According to HSE06 on r²SCAN geometries, an O atom (bonded to 2 Ga and 2 Zn; 2.84 Å from the defect) at an O vacancy holding one H (charge +1; as H on metal; the missing O was bonded to 2 Ga and 1 Zn; nearest metals Ga at 1.8 Å, Zn at 2.0 Å, Ga at 2.7 Å, Zn at 3.1 Å and Zn at 3.6 Å) in low-density amorphous InGaZnO4 (5.24 g/cm³) (remark: such values missed their lab check; a learned potential made the glass) has a quadrupole coupling C_Q of ¹⁷O of 2.49 MHz.